compound	space group	case	theory	remark	theoretical direct gap E$_g$,dir [eV]
SnHfSr$_2$O$_6$	P4/mmm	external pressure of 6 GPa	revPBE	-	4.414
KNaMg2As2	P4mm	+1.5% biaxial strain in the (100) plane	HSE03	-	1.403
GeSi$_3$	P3m1	external pressure of 2 GPa	GFN1-xTB (tight binding)	doubtful: the gap is so narrow that the bands may be crossed or inverted	0.749
PbGe$_2$SiO$_8$	P2	-	DFT-LDA	-	0.801
TlGa₃AlN₅	R3m, No. 160	-	hybrid DFT (HSE06)	-	0.793
Cd3Hg2S3Se2	R3m	-1.5% biaxial strain in the (0001) plane	PBEsol+D3	doubtful: the gap is so narrow that the bands may be crossed or inverted	0.068
TiHfPbCaO$_6$	Pm	external pressure of 3 GPa	DFT-LDA	doubtful: the cells may differ in a second way, such as a distortion that only some of them made, so their differences needn't come from the stated change	2.827
PdHfS$_4$	P2/m	-	r²SCAN+rVV10	-	0.729